crystal & case & theory & remark & Al 2p3/2 CLS relative to the substrate component [eV] \\
\hline
hydroxylated alpha-phase Al₂O₃ (0001) with 15.3 × 10¹⁴ bridging OH groups per cm² & surface Al atom (bonded to 5 O; 1.4 Å below the adsorbate-free surface's top heavy atom) beside intact adsorbed MoF6, surface coverage 0.73 nm⁻² & HSE06 ΔSCF on r²SCAN+rVV10 geometries & its lab check passed, but had no case like this; a bond of the surface opens & 0.51 \\